[r2SCAN] Mg-Zr-Pt compound MgZrPt6 (P4/mmm): mean Bader basin volume (Mg) = 5.0 Å³, mean Bader basin volume (Zr) = 11.2 Å³, mean Bader basin volume (Pt) = 18.2 Å³
[r2SCAN+rVV10] Cs2US3 (C2/m): magnetic moment = 0.00 μB/atom
[r2SCAN] ordered ZnGa0.5Al0.5 (P4/mmm): wavelength (dip in reflectance) = 720 nm, reflectance (dip in reflectance) = 79 %
[r2SCAN] platinum zinc silicide (Pt6Zn5Si) (Immm): mean Bader charge (Pt) = -0.75 e, mean Bader charge (Zn) = 0.65 e, mean Bader charge (Si) = 1.26 e